{"formula": "monoclinic Sn2GeSiO8", "sg": "C2/m", "xc": "mBJ", "hole mass (harmonic mean over directions) [m_e]": 1.824}
{"formula": "CsSbI4", "sg": "Cmmm", "xc": "r2SCAN", "remark": "doubtful", "hole mass (harmonic mean over directions) [m_e]": 1.307}